First-principles data

crystal & system & functional & remark & energy of mixing from MgSnBr6 and MgSnI6 as such sheets [meV/atom] \\
\hline
SnMgI$_5$Br & 2D slab & PET-OMat-S (machine-learned potential) & doubtful: the cell and its end members may not have kept one structure & 1.997 \\